diamond cubic silicon, indium–gold complex (In_Si–Au_Si), charge +1, spin 1/2, about Cs symmetry, nucleus: Si with 3 Si at 2.33 to 2.37 Å and 1 Au at 2.43 Å, 4.15 Å from the atom with the most spin, mean of 2 alike
functional: DD-PBE0 on HSE06 geometries
remark: rough, as it's sensitive to the k-mesh; the isotropic part lacks core polarization
A_iso(²⁹Si): -11.8 MHz
b(²⁹Si) (A∥ = a + 2b): -7.63 MHz

4H-silicon carbide, fluorine–beryllium complex (F_i–Be_Si), 4H polytype, charge 0, spin 1/2, on the hexagonal site of Si, about Cs symmetry, nucleus: Si with 4 C at 1.88 to 1.89 Å, 4.54 Å from the atom with the most spin
functional: PBEsol on HSE06 geometries
remark: the isotropic part lacks core polarization
A_iso(²⁹Si): -7.89 MHz
b(²⁹Si) (A∥ = a + 2b): -1.71 MHz